r²SCAN run on ordered Ta0.25Nb0.75Ru, (010) thin film, about 12 Å thick (on the ordered crystal's own axes), with V for the outermost Nb finished: near-Fermi-level density of states (DOS, window half-width ≈ 0.2 eV) = 0.800 states/eV per atom
LDA run on PaPt3 in P63/mmc, No. 194, (0001)-oriented surface, 5.0 Å film finished: near-Fermi-level density of states (DOS, window half-width ≈ 0.2 eV) = 0.530 states/eV per atom
LDA run on BeGeAs2 in R3m, No. 160, (11-20)-oriented surface, 5.7 Å film finished: near-Fermi-level density of states (DOS, window half-width ≈ 0.2 eV) = 0.256 states/eV per atom
PBE run on lanthanum monoiodide in P63/mmc, No. 194, (11-20)-oriented surface, 4.0 Å film (remark: doubtful: the cell's symmetry or starting geometry may have kept it from a lower structure) finished: near-Fermi-level density of states (DOS, window half-width ≈ 0.2 eV) = 2.356 states/eV per atom
PBEsol run on MoSi2-type Zr2Pd in I4/mmm, No. 139 finished: near-Fermi-level density of states (DOS, window half-width ≈ 0.2 eV) = 0.674 states/eV per atom, mean Fermi velocity ⟨vF⟩ = 4.256 10⁵ m/s
optB88-vdW run on rutile-type ruthenium dioxide, (0 0 1)-oriented surface, 6.2 Å film finished: near-Fermi-level density of states (DOS, window half-width ≈ 0.2 eV) = 0.619 states/eV per atom
PBE run on full-Heusler Ni2MnSn, (1 1 0)-oriented surface, 8.4 Å film finished: near-Fermi-level density of states (DOS, window half-width ≈ 0.2 eV) = 0.617 states/eV per atom, degree of spin polarisation around EF = -29.35 %, maximum atom-resolved spin moment = 3.878 μ_B
AM05 run on Hf2TaNbC4 in C2/m, No. 12, (0 1 0)-oriented surface, 8.1 Å film finished: near-Fermi-level density of states (DOS, window half-width ≈ 0.2 eV) = 0.277 states/eV per atom
PBE run on TiVSi2 in Immm, (100) surface, 6.8 Å film finished: near-Fermi-level density of states (DOS, window half-width ≈ 0.2 eV) = 0.802 states/eV per atom
PBE+D3 run on GeSi2C2Sn in P3m1, No. 156, (11-20)-oriented surface, 5.3 Å film finished: near-Fermi-level density of states (DOS, window half-width ≈ 0.2 eV) = 0.275 states/eV per atom
PBE run on titanium monosilicide, (010) thin film, about 8 Å thick finished: near-Fermi-level density of states (DOS, window half-width ≈ 0.2 eV) = 0.848 states/eV per atom
PBE run on orthorhombic nickel germanide in Pnma, No. 62, (1 1 0)-oriented surface, 8.7 Å film finished: near-Fermi-level density of states (DOS, window half-width ≈ 0.2 eV) = 0.416 states/eV per atom
r2SCAN+rVV10 run on AuBi2, (111) thin film, about 8 Å thick, with Sn for the outermost Bi (remark: doubtful) finished: near-Fermi-level density of states (DOS, window half-width ≈ 0.2 eV) = 0.253 states/eV per atom
PBEsol run on PtNiGeSi, (110) thin film, about 7 Å thick ({110} on the underlying tetragonal axes) (remark: doubtful) finished: near-Fermi-level density of states (DOS, window half-width ≈ 0.2 eV) = 0.305 states/eV per atom
PBEsol run on B31 nickel monosilicide finished: near-Fermi-level density of states (DOS, window half-width ≈ 0.2 eV) = 0.264 states/eV per atom
r2SCAN+D4 run on MgAg2La in Fm-3m finished: near-Fermi-level density of states (DOS, window half-width ≈ 0.2 eV) = 0.870 states/eV per atom, mean Fermi velocity ⟨vF⟩ = 4.279 10⁵ m/s
PBEsol+D3(BJ) run on AgInCuSn in Pmn21, No. 31, (1 0 0)-oriented surface, 4.1 Å film (remark: doubtful) finished: near-Fermi-level density of states (DOS, window half-width ≈ 0.2 eV) = 0.450 states/eV per atom
BLYP run on lanthanum monoselenide, (001) thin film, about 9 Å thick, with Lu for the outermost La finished: near-Fermi-level density of states (DOS, window half-width ≈ 0.2 eV) = 0.482 states/eV per atom
r²SCAN run on beta-nickel diarsenide, (0 0 1)-oriented surface, 7.1 Å film finished: near-Fermi-level density of states (DOS, window half-width ≈ 0.2 eV) = 0.534 states/eV per atom
r2SCAN+rVV10 run on NiSn in Pnma, No. 62, (0 1 0)-oriented surface, 9.5 Å film finished: near-Fermi-level density of states (DOS, window half-width ≈ 0.2 eV) = 0.512 states/eV per atom
PBEsol run on ordered PdSn0.5Ge0.5 in Pmn21, No. 31, (1 0 0)-oriented surface, 3.6 Å film (remark: doubtful) finished: near-Fermi-level density of states (DOS, window half-width ≈ 0.2 eV) = 0.770 states/eV per atom
PBEsol run on fcc copper, (1 1 0)-oriented surface, 6.3 Å film (remark: doubtful) finished: near-Fermi-level density of states (DOS, window half-width ≈ 0.2 eV) = 0.345 states/eV per atom
optB88-vdW run on TaSnSe4 in P2/m, No. 10, isolated sheet, 2 layers finished: near-Fermi-level density of states (DOS, window half-width ≈ 0.2 eV) = 0.408 states/eV per atom
PBEsol run on PdNi5, (100) thin film, about 8 Å thick ({110} on the underlying cubic axes), with Co for the outermost Ni finished: near-Fermi-level density of states (DOS, window half-width ≈ 0.2 eV) = 1.309 states/eV per atom, degree of spin polarisation around EF = -75.74 %, maximum atom-resolved spin moment = 1.935 μ_B
PBE run on Ag2CuSn in P21/m, No. 11, (0 1 0)-oriented surface, 9.1 Å film finished: near-Fermi-level density of states (DOS, window half-width ≈ 0.2 eV) = 0.260 states/eV per atom
r²SCAN run on LiAg2 in P2/m, No. 10 finished: near-Fermi-level density of states (DOS, window half-width ≈ 0.2 eV) = 0.262 states/eV per atom
PBEsol run on SrAl2Si2 in P-3m1, No. 164, (10-11)-oriented surface, 13.0 Å film (remark: doubtful) finished: near-Fermi-level density of states (DOS, window half-width ≈ 0.2 eV) = 0.068 states/eV per atom
PBEsol run on Co2Pd in Immm, No. 71 finished: near-Fermi-level density of states (DOS, window half-width ≈ 0.2 eV) = 1.113 states/eV per atom, mean Fermi velocity ⟨vF⟩ = 2.906 10⁵ m/s, degree of spin polarisation around EF = -75.13 %, maximum atom-resolved spin moment = 1.744 μ_B
RPBE run on CoFe in Cmmm, No. 65, (0 1 0)-oriented surface, 16.0 Å film finished: near-Fermi-level density of states (DOS, window half-width ≈ 0.2 eV) = 0.830 states/eV per atom, degree of spin polarisation around EF = -63.58 %, maximum atom-resolved spin moment = 2.871 μ_B
rev-vdW-DF2 run on RuIr in R-3m, No. 166, (11-20)-oriented surface, 5.4 Å film finished: near-Fermi-level density of states (DOS, window half-width ≈ 0.2 eV) = 1.198 states/eV per atom
r²SCAN run on D022 TaAl3 in I4/mmm, (100) surface, 7.7 Å film finished: near-Fermi-level density of states (DOS, window half-width ≈ 0.2 eV) = 0.465 states/eV per atom
PBEsol run on BaSrSi4 in I-4m2, (100) surface, 4.5 Å film finished: near-Fermi-level density of states (DOS, window half-width ≈ 0.2 eV) = 0.594 states/eV per atom